DFT results

Calculations on a Ga atom (bonded to 4 O; 3.63 Å from the defect) at an O vacancy (charge +2; the missing O was bonded to 1 Ga and 2 Zn; nearest metals Ga at 2.0 Å, Ga at 3.0 Å, Zn at 3.0 Å, Zn at 3.0 Å and Ga at 3.1 Å) in amorphous InGaZnO4 (cooled at 270 K/ps) with DFT (r2SCAN) (remark: not checked against measurements; a learned potential made the glass; includes a lasting rearrangement of the glass; without the cell's charged background, about 0.2 eV higher per unit of positive charge; with the core hole its sign may differ) yield an initial-state chemical shift of the Ga 1s binding energy from its mean in the defect-free film of 0.07 eV and an initial-state ΔBE(Ga 1s) vs. the same atom without the defect of -0.16 eV.